Calculated properties

Task: estimate the G0W0@ωB97X-D3(BJ)//ωB97X-D3(BJ) result for gaseous Rh(NH2)(OAc)2 (name: bis(acetato)(amido)rhodium) (remark: not checked against measurements).
Answer: binding energy of occupied level 1 counted down from the HOMO, degenerate levels counted once 8.7 eV, binding energy of occupied level 2 counted down from the HOMO, degenerate levels counted once 9.1 eV, binding energy of occupied level 3 counted down from the HOMO, degenerate levels counted once 9.8 eV, binding energy of occupied level 4 counted down from the HOMO, degenerate levels counted once 10.1 eV, binding energy of occupied level 5 counted down from the HOMO, degenerate levels counted once 11.0 eV and binding energy of occupied level 6 counted down from the HOMO, degenerate levels counted once 11.5 eV

Q: What does G0W0@ωB97X-D3(BJ)//ωB97X-D3(BJ) give for gaseous CFBr2 (name: dibromofluoromethyl radical) (remark: not checked against measurements)?
A: The binding energy of occupied level 1 counted down from the HOMO, degenerate levels counted once is 9.1 eV, the binding energy of occupied level 2 counted down from the HOMO, degenerate levels counted once is 11.1 eV, the binding energy of occupied level 3 counted down from the HOMO, degenerate levels counted once is 11.3 eV, the binding energy of occupied level 4 counted down from the HOMO, degenerate levels counted once is 11.6 eV, the binding energy of occupied level 5 counted down from the HOMO, degenerate levels counted once is 12.1 eV and the binding energy of occupied level 6 counted down from the HOMO, degenerate levels counted once is 12.4 eV.

Task: estimate the G0W0@ωB97X-D3(BJ)//ωB97X-D3(BJ) result for gaseous Ru(CO)4(CNMe) (name: tetracarbonyl(methyl isocyanide)ruthenium) (remark: not checked against measurements).
Answer: binding energy of occupied level 1 counted down from the HOMO, degenerate levels counted once 7.7 eV, binding energy of occupied level 2 counted down from the HOMO, degenerate levels counted once 9.5 eV, binding energy of occupied level 3 counted down from the HOMO, degenerate levels counted once 13.4 eV, binding energy of occupied level 4 counted down from the HOMO, degenerate levels counted once 13.5 eV, binding energy of occupied level 5 counted down from the HOMO, degenerate levels counted once 14.6 eV and binding energy of occupied level 6 counted down from the HOMO, degenerate levels counted once 15.2 eV

Task: estimate the G0W0@ωB97X-D3(BJ)//ωB97X-D3(BJ) result for gaseous WO3 (name: tungsten trioxide) (remark: not checked against measurements).
Answer: binding energy of occupied level 1 counted down from the HOMO, degenerate levels counted once 11.4 eV, binding energy of occupied level 2 counted down from the HOMO, degenerate levels counted once 11.6 eV, binding energy of occupied level 3 counted down from the HOMO, degenerate levels counted once 12.3 eV, binding energy of occupied level 4 counted down from the HOMO, degenerate levels counted once 14.0 eV, binding energy of occupied level 5 counted down from the HOMO, degenerate levels counted once 14.7 eV and binding energy of occupied level 6 counted down from the HOMO, degenerate levels counted once 28.3 eV

Q: What does G0W0@ωB97X-D3(BJ)//ωB97X-D3(BJ) give for gaseous ScCl3(SMe2) (name: trichloro(dimethyl sulfide)scandium) (remark: not checked against measurements)?
A: The binding energy of occupied level 1 counted down from the HOMO, degenerate levels counted once is 11.0 eV, the binding energy of occupied level 2 counted down from the HOMO, degenerate levels counted once is 11.1 eV, the binding energy of occupied level 3 counted down from the HOMO, degenerate levels counted once is 11.5 eV, the binding energy of occupied level 4 counted down from the HOMO, degenerate levels counted once is 11.7 eV, the binding energy of occupied level 5 counted down from the HOMO, degenerate levels counted once is 12.2 eV and the binding energy of occupied level 6 counted down from the HOMO, degenerate levels counted once is 12.7 eV.